Formula	Space group	Case	Method	Result	measured
ordered Cd$_{0.75}$Zn$_{0.25}$Te	I$\bar{4}$2m	-	HSE06+D3	computed E$_g$^dir 1.83 eV; bandgap calculated with spin–orbit coupling (SOC) 1.52 eV; mass per unit volume 5.95 g/cm^3; energy above the convex hull of competing phases 2 meV/atom	-
Al$_{14}$Mg$_3$O$_{24}$	Cm	-	hybrid DFT (HSE06)	formation enthalpy -3.11 eV/atom	-
Nb$_3$CoSe$_8$	P2/m	-	r²SCAN+rVV10	mass per unit volume 6.18 g/cm^3; energy above the convex hull of competing phases 84 meV/atom; cohesive energy E$_c$ 4.67 eV/atom; density of states at the Fermi level 0.38 per eV per atom	-
Ba$_3$Te$_2$O$_9$	P6$_3$/mmc	nitrogen substitutional on oxygen ($\mathrm{N_{O}}$)	the study of a defect (r²SCAN, against HSE06's band edges)	defect formation energy E$_f$ (E$_F$ at midgap, most favorable chemical potentials) 4.26 eV	-
polar orthorhombic ZrO$_2$	-	yttrium substitutional on zirconium ($\mathrm{Y_{Zr}}$)	r²SCAN, against HSE06's band edges	E$_A$ − E$_V$ 0.73 eV; depth of the defect's deepest level from the nearer band edge 0.73 eV	-
RuHfGe	P$\bar{6}$2m	-	DFT (r2SCAN)	formation enthalpy -0.79 eV/atom	-
Al$_2$BaTe$_4$	P4/nbm	-	r²SCAN+rVV10	mass per unit volume 4.75 g/cm^3; energy above the convex hull of competing phases -70 meV/atom; cohesive energy E$_c$ 3.88 eV/atom	-
Ag$_3$PmTe$_3$	R$\bar{3}$	-	r²SCAN+rVV10	bulk modulus K 43 GPa	-
NbGeSb	P4/nmm	silicon at an interstitial site ($\mathrm{Si_{i}}$)	DFT (r2SCAN)	binding energy of an extra silicon atom to the host lattice -4.57 eV; relaxation volume of one Si interstitial 20.4 Å3; total magnetic moment of the cell with one extra Si atom relative to the pristine cell 0.00 μ_B	-
NbCd7Sn8Sb8As8	P1	-	r²SCAN+rVV10	bulk modulus K 50 GPa	-
chalcopyrite InLiSe$_2$	-	-	hybrid DFT (HSE06)	computed E$_g$^dir 2.57 eV; bandgap calculated with spin–orbit coupling (SOC) 2.45 eV	InLiSe2 (Pna21): band gap = 2.86 eV
Al$_3$CoGd$_3$Si$_2$	P$\bar{6}$2m	-	DFT (r2SCAN)	bulk modulus K 94 GPa	-
Cu$_3$SrO$_4$	Cmmm	-	DFT (r2SCAN)	formation enthalpy -1.33 eV/atom	-
Co2In2GeO8	C2/m	-	DFT (r2SCAN)	formation enthalpy -1.62 eV/atom	-
PbTi3O7	P21/m	(101) surface	DFT (r2SCAN)	γ$_{surf}$ 0.72 J/m²	-
GaLuO$_3$	P6$_3$cm	-	DD-RSH-CAM with spin-orbit coupling	computed minimum direct energy gap less the fundamental gap with the dielectric-dependent range-separated hybrid DD-RSH-CAM 0.05 eV	-
WMgSr$_2$O$_6$	I4/m	-	hybrid DFT (HSE06)	smallest vertical energy difference, up to 5 eV, between the electron band and the next band near the conduction band edge in HSE06 0.03 eV	-
MgMnGe	P4/nmm	double counting: fixed, kelvin: 1000	r²SCAN+DMFT at 1000 K with a fixed double counting, paramagnetic	paramagnetic DMFT band gap 0.0 eV	-
Y4C2Cl5	C2/m	-	r²SCAN+rVV10	magnetic moment 0.00 μB/atom	-
Ru$_3$ThSi$_2$(10$\bar{1}$1) surface	P6/mmm	-	DFT (r2SCAN)	γ$_{surf}$ 2.09 J/m²	-
Ti3P-type Ta$_3$Si(110) surface	-	-	RPBE	RPBE-calculated hydrogen adsorption energy ΔE_H* -0.81 eV; RPBE-calculated nitrogen adsorption energy ΔE_N* -1.49 eV; hydrogen adsorption energy minus nitrogen adsorption energy calculated with the RPBE functional 0.68 eV	-
SnLi$_2$Se$_3$	Cc	-	hybrid DFT (HSE06)	computed E$_g$^dir 2.21 eV; bandgap calculated with spin–orbit coupling (SOC) 2.12 eV	-
MgGeAs2	I-42d	-	derived from HSE06, and from the study of doping limits (r²SCAN, against HSE06's band edges)	energy span from the hole-doping limit to the electron-doping limit 1.26 eV	-
Zr2O	P-31m	-	r²SCAN+rVV10	volume per atom 15.8 A^3/atom	-
YSi	Pnma	-	DFT (r2SCAN)	magnetic moment 0.00 μB/atom	-
InHf$_6$N(21$\bar{3}$1) surface	R$\bar{3}$	-	DFT (r2SCAN)	electron work function 4.31 eV	-
InSbSe	Pbam	-	r²SCAN+rVV10	hydrogenic donor binding energy 11.3 meV; hydrogenic donor radius 48.3 Å; static permittivity ε$_s$ in the screened Coulomb potential of a point charge 13.2	-
orthorhombic Ca$_2$Si	-	-	hybrid DFT (HSE06)	computed E$_g$^dir 0.68 eV	band gap = 0.9 eV (298 K, from conductivity slope or optical absorption edge, not stated which)
Cu2Ga2TeSe3	C2	-	hybrid DFT (HSE06)	computed E$_g$^dir 1.33 eV; bandgap calculated with spin–orbit coupling (SOC) 1.23 eV	-
D1a Ni$_4$W	-	copper dissolved at low concentration	DFT (r2SCAN)	copper heat of solution 0.23 eV; Cu solution enthalpy at saturation 0.23 eV; ΔV$_{rel}$(Cu) 1.1 Å3; ΔH$_{sol}$(saturation) − ΔH$_{sol}$(elemental reference) 0.00 eV	-
AlCaF$_5$	P2$_1$/c	-	r²SCAN+U ΔSCF, scaled to measurement	estimated lowest 4f→5d absorption energy of Ce³⁺ 4.43 eV	-
Mn$_2$ZnTe$_4$(110) surface	Fd$\bar{3}$m	-	DFT (r2SCAN)	γ$_{surf}$ 0.40 J/m²	-